Q: What does DFT-r2SCAN give for NbVW4Mo2 [P-4m2]?
A: The niobium 4d density of states at the Fermi energy per eV per niobium atom is 0.25, the vanadium 3d density of states at the Fermi energy per eV per vanadium atom is 0.41, the tungsten 5d density of states at the Fermi energy per eV per tungsten atom is 0.30 and the molybdenum 4d density of states at the Fermi energy per eV per molybdenum atom is 0.38.

Task: estimate the DFT-r2SCAN result for La2CoAg [Amm2].
Answer: lanthanum 5d density of states at the Fermi energy per eV per lanthanum atom 0.81, lanthanum 4f density of states at the Fermi energy per eV per lanthanum atom 0.082, cobalt 3d density of states at the Fermi energy per eV per cobalt atom 0.32 and silver 4d density of states at the Fermi energy per eV per silver atom 0.027

Task: estimate the DFT-r2SCAN result for the lanthanum ruthenium boride La$_2$Ru$_5$B$_4$ [Fmmm, orthorhombic].
Answer: lanthanum 5d density of states at the Fermi energy per eV per lanthanum atom 0.44, lanthanum 4f density of states at the Fermi energy per eV per lanthanum atom 0.089, ruthenium 4d density of states at the Fermi energy per eV per ruthenium atom 0.82 and boron 2p density of states at the Fermi energy per eV per boron atom 0.27

Q: What does DFT-r2SCAN give for Cs(O$_2$)$_4$ [C2/m, monoclinic]?
A: The oxygen 2p density of states at the Fermi energy per eV per oxygen atom is 0.50.

Task: estimate the DFT-r2SCAN result for the Zn-In compound ZnIn$_5$ [P$\bar{6}$m2, hexagonal].
Answer: zinc 3d density of states at the Fermi energy per eV per zinc atom 0.007, indium 5s density of states at the Fermi energy per eV per indium atom 0.13 and indium 5p density of states at the Fermi energy per eV per indium atom 0.33

Q: What does DFT-r2SCAN give for Sc2MgAu3 [P4/mmm]?
A: The scandium 3d density of states at the Fermi energy per eV per scandium atom is 0.91 and the gold 5d density of states at the Fermi energy per eV per gold atom is 0.092.

Task: estimate the DFT-r2SCAN result for Pd7Cu2 [C2/m].
Answer: palladium 4d density of states at the Fermi energy per eV per palladium atom 1.24 and copper 3d density of states at the Fermi energy per eV per copper atom 0.37

Task: estimate the DFT-r2SCAN result for the V-Fe-Ir-Zn compound VFeIrZn [F$\bar{4}$3m, cubic].
Answer: vanadium 3d density of states at the Fermi energy per eV per vanadium atom 0.59, iron 3d density of states at the Fermi energy per eV per iron atom 1.67, iridium 5d density of states at the Fermi energy per eV per iridium atom 0.58 and zinc 3d density of states at the Fermi energy per eV per zinc atom 0.025

Task: estimate the r²SCAN+rVV10 result for CrGeOS [Amm2, orthorhombic].
Answer: chromium 3d density of states at the Fermi energy per eV per chromium atom 0.23, germanium 4s density of states at the Fermi energy per eV per germanium atom 0.038, germanium 4p density of states at the Fermi energy per eV per germanium atom 0.37, oxygen 2p density of states at the Fermi energy per eV per oxygen atom 0.084 and sulfur 3p density of states at the Fermi energy per eV per sulfur atom 0.094

Q: What does r²SCAN+rVV10 give for the iron titanium telluride Fe$_2$TiTe$_3$ [P2$_1$/m, monoclinic]?
A: The iron 3d density of states at the Fermi energy per eV per iron atom is 0.19, the titanium 3d density of states at the Fermi energy per eV per titanium atom is 0.46, the tellurium 5s density of states at the Fermi energy per eV per tellurium atom is 0.003 and the tellurium 5p density of states at the Fermi energy per eV per tellurium atom is 0.14.

Task: estimate the DFT-r2SCAN result for Sc3P2Se [P63/mmc].
Answer: scandium 3d density of states at the Fermi energy per eV per scandium atom 0.44, phosphorus 3p density of states at the Fermi energy per eV per phosphorus atom 0.035 and selenium 4p density of states at the Fermi energy per eV per selenium atom 0.030

Q: What does DFT-r2SCAN give for the Sr-Ca-Ni-In compound SrCaNi$_2$In$_4$ [Amm2, orthorhombic]?
A: The strontium 4d density of states at the Fermi energy per eV per strontium atom is 0.36, the calcium 3d density of states at the Fermi energy per eV per calcium atom is 0.29, the nickel 3d density of states at the Fermi energy per eV per nickel atom is 0.43, the indium 5s density of states at the Fermi energy per eV per indium atom is 0.049 and the indium 5p density of states at the Fermi energy per eV per indium atom is 0.39.

Task: estimate the r²SCAN+rVV10 result for Sn$_3$AsTeSe [P2$_1$/m, monoclinic].
Answer: selenium 4p density of states at the Fermi energy per eV per selenium atom 0.22

Task: estimate the DFT-r2SCAN result for the Ca-In-Sn compound Ca$_2$In$_4$Sn$_3$ [C2/m, monoclinic].
Answer: calcium 3d density of states at the Fermi energy per eV per calcium atom 0.45, indium 5s density of states at the Fermi energy per eV per indium atom 0.10, indium 5p density of states at the Fermi energy per eV per indium atom 0.38, tin 5s density of states at the Fermi energy per eV per tin atom 0.059 and tin 5p density of states at the Fermi energy per eV per tin atom 0.46

Task: estimate the DFT-r2SCAN result for the Ti-Cr-Ni compound Ti$_3$CrNi$_{12}$ [P4/mmm, tetragonal].
Answer: titanium 3d density of states at the Fermi energy per eV per titanium atom 0.24, chromium 3d density of states at the Fermi energy per eV per chromium atom 3.03 and nickel 3d density of states at the Fermi energy per eV per nickel atom 0.39

Task: estimate the DFT-r2SCAN result for Hf$_2$ZrNi$_2$Pd$_2$P$_4$ [Pm, monoclinic].
Answer: hafnium 5d density of states at the Fermi energy per eV per hafnium atom 0.23, zirconium 4d density of states at the Fermi energy per eV per zirconium atom 0.35, nickel 3d density of states at the Fermi energy per eV per nickel atom 0.22, palladium 4d density of states at the Fermi energy per eV per palladium atom 0.087 and phosphorus 3p density of states at the Fermi energy per eV per phosphorus atom 0.075

Task: estimate the DFT-r2SCAN result for the yttrium ruthenium rhodium germanide YRuRhGe$_2$ [I$\bar{4}$m2, tetragonal].
Answer: yttrium 4d density of states at the Fermi energy per eV per yttrium atom 0.53, ruthenium 4d density of states at the Fermi energy per eV per ruthenium atom 0.45, rhodium 4d density of states at the Fermi energy per eV per rhodium atom 0.24, germanium 4s density of states at the Fermi energy per eV per germanium atom 0.026 and germanium 4p density of states at the Fermi energy per eV per germanium atom 0.15

Task: estimate the DFT-r2SCAN result for the barium nickel germanide BaNiGe$_3$ [I4mm, tetragonal].
Answer: barium 5d density of states at the Fermi energy per eV per barium atom 0.18, nickel 3d density of states at the Fermi energy per eV per nickel atom 0.45, germanium 4s density of states at the Fermi energy per eV per germanium atom 0.042 and germanium 4p density of states at the Fermi energy per eV per germanium atom 0.30

Task: estimate the DFT-r2SCAN result for the Mg-Zn compound Mg$_2$Zn$_{17}$ [R$\bar{3}$m, rhombohedral].
Answer: zinc 3d density of states at the Fermi energy per eV per zinc atom 0.007

Task: estimate the DFT-r2SCAN result for the copper palladium oxide Cu$_3$Pd$_4$O$_{12}$ [Im$\bar{3}$, cubic].
Answer: copper 3d density of states at the Fermi energy per eV per copper atom 0.40, palladium 4d density of states at the Fermi energy per eV per palladium atom 0.55 and oxygen 2p density of states at the Fermi energy per eV per oxygen atom 0.26

Task: estimate the DFT-r2SCAN result for Nb2WGa2 [P4/mbm].
Answer: niobium 4d density of states at the Fermi energy per eV per niobium atom 0.45, tungsten 5d density of states at the Fermi energy per eV per tungsten atom 0.47, gallium 4s density of states at the Fermi energy per eV per gallium atom 0.003 and gallium 4p density of states at the Fermi energy per eV per gallium atom 0.058

Task: estimate the DFT-r2SCAN result for Ba3Pd3Zn [Cmcm].
Answer: barium 5d density of states at the Fermi energy per eV per barium atom 0.70, palladium 4d density of states at the Fermi energy per eV per palladium atom 0.16 and zinc 3d density of states at the Fermi energy per eV per zinc atom 0.007

Q: What does DFT-r2SCAN give for the V-W-Mo compound VW$_5$Mo$_6$ [Immm, orthorhombic]?
A: The vanadium 3d density of states at the Fermi energy per eV per vanadium atom is 0.47, the tungsten 5d density of states at the Fermi energy per eV per tungsten atom is 0.29 and the molybdenum 4d density of states at the Fermi energy per eV per molybdenum atom is 0.44.

Task: estimate the DFT-r2SCAN result for the yttrium scandium indium nitride Y$_2$ScInN [P4/mmm, tetragonal].
Answer: yttrium 4d density of states at the Fermi energy per eV per yttrium atom 0.64, scandium 3d density of states at the Fermi energy per eV per scandium atom 0.90, indium 5s density of states at the Fermi energy per eV per indium atom 0.002, indium 5p density of states at the Fermi energy per eV per indium atom 0.013 and nitrogen 2p density of states at the Fermi energy per eV per nitrogen atom 0.032

Q: What does DFT-r2SCAN give for the Pt-Zn-Ga compound Pt$_2$ZnGa$_3$ [Pmc2$_1$, orthorhombic]?
A: The platinum 5d density of states at the Fermi energy per eV per platinum atom is 0.15, the zinc 3d density of states at the Fermi energy per eV per zinc atom is 0.005, the gallium 4s density of states at the Fermi energy per eV per gallium atom is 0.046 and the gallium 4p density of states at the Fermi energy per eV per gallium atom is 0.16.

Task: estimate the DFT-r2SCAN result for YAu2Al [R-3m].
Answer: yttrium 4d density of states at the Fermi energy per eV per yttrium atom 0.71, gold 5d density of states at the Fermi energy per eV per gold atom 0.070 and aluminum 3p density of states at the Fermi energy per eV per aluminum atom 0.45

Q: What does r²SCAN+rVV10 give for Ba4Rh [Cmce]?
A: The barium 5d density of states at the Fermi energy per eV per barium atom is 0.67 and the rhodium 4d density of states at the Fermi energy per eV per rhodium atom is 0.095.

Task: estimate the DFT-r2SCAN result for the scandium tantalum boride ScTa$_2$B$_6$ [P6/mmm, hexagonal].
Answer: scandium 3d density of states at the Fermi energy per eV per scandium atom 0.27, tantalum 5d density of states at the Fermi energy per eV per tantalum atom 0.50 and boron 2p density of states at the Fermi energy per eV per boron atom 0.072

Q: What does DFT-r2SCAN give for CeTcPH [P4/nmm, tetragonal]?
A: The cerium 5d density of states at the Fermi energy per eV per cerium atom is 0.36, the cerium 4f density of states at the Fermi energy per eV per cerium atom is 1.44, the technetium 4d density of states at the Fermi energy per eV per technetium atom is 0.76, the phosphorus 3p density of states at the Fermi energy per eV per phosphorus atom is 0.095 and the hydrogen 1s density of states at the Fermi energy per eV per hydrogen atom is 0.014.

Task: estimate the DFT-r2SCAN result for Y2PdPt4Al3 [P-4m2].
Answer: yttrium 4d density of states at the Fermi energy per eV per yttrium atom 0.52, palladium 4d density of states at the Fermi energy per eV per palladium atom 0.22, platinum 5d density of states at the Fermi energy per eV per platinum atom 0.16 and aluminum 3p density of states at the Fermi energy per eV per aluminum atom 0.35

Task: estimate the DFT-r2SCAN result for YAu2Si2 [I4/mmm].
Answer: yttrium 4d density of states at the Fermi energy per eV per yttrium atom 0.38, gold 5d density of states at the Fermi energy per eV per gold atom 0.074 and silicon 3p density of states at the Fermi energy per eV per silicon atom 0.21

Task: estimate the DFT-r2SCAN result for CaTa6Sn6 [P6/mmm].
Answer: calcium 3d density of states at the Fermi energy per eV per calcium atom 0.24, tantalum 5d density of states at the Fermi energy per eV per tantalum atom 0.57, tin 5s density of states at the Fermi energy per eV per tin atom 0.018 and tin 5p density of states at the Fermi energy per eV per tin atom 0.17